Simulation summary

## diamond cubic Si (Fd3̄m), migration of the lanthanum interstitial, path: the lowest for long-range travel, charge +3
HSE06 results
remark: a change of spin could lower the barrier; the same calculation in r2SCAN missed its lab check
ΔP_min, lowest principal value of the transition-state elastic dipole tensor less the orientational average of the ground-state one (P > 0 for expansion): -5.3 eV
intermediate principal value of the saddle-point elastic dipole tensor relative to the orientation-averaged ground state (positive = expansive): -5.0 eV
largest principal value of the saddle-point elastic dipole tensor relative to the orientationally averaged ground-state dipole tensor (positive for lattice expansion): 10.4 eV

## wurtzite AlN, vacancy-assisted diffusion of substitutional zirconium on aluminum sites, path: the lowest for long-range travel, charge -2
PBEsol results
remark: a rival form or path lies close; not checked against measurements
ΔP_min, lowest principal value of the transition-state elastic dipole tensor less the orientational average of the ground-state one (P > 0 for expansion): -6.9 eV
intermediate principal value of the saddle-point elastic dipole tensor relative to the orientation-averaged ground state (positive = expansive): -0.4 eV
largest principal value of the saddle-point elastic dipole tensor relative to the orientationally averaged ground-state dipole tensor (positive for lattice expansion): 14.6 eV

## Cu (Fm3̄m), vacancy-assisted diffusion of substitutional ruthenium on copper sites, path: the lowest for long-range travel
r²SCAN results
remark: a rival form or path lies close; the same calculation in PBEsol missed its lab check
ΔP_min, lowest principal value of the transition-state elastic dipole tensor less the orientational average of the ground-state one (P > 0 for expansion): -3.5 eV
intermediate principal value of the saddle-point elastic dipole tensor relative to the orientation-averaged ground state (positive = expansive): 0.7 eV
largest principal value of the saddle-point elastic dipole tensor relative to the orientationally averaged ground-state dipole tensor (positive for lattice expansion): 6.3 eV

## cubic BN, migration of the lithium interstitial, path: the lowest for long-range travel, charge +1
r²SCAN results
remark: not checked against measurements
ΔP_min, lowest principal value of the transition-state elastic dipole tensor less the orientational average of the ground-state one (P > 0 for expansion): -8.6 eV
intermediate principal value of the saddle-point elastic dipole tensor relative to the orientation-averaged ground state (positive = expansive): 8.2 eV
largest principal value of the saddle-point elastic dipole tensor relative to the orientationally averaged ground-state dipole tensor (positive for lattice expansion): 8.2 eV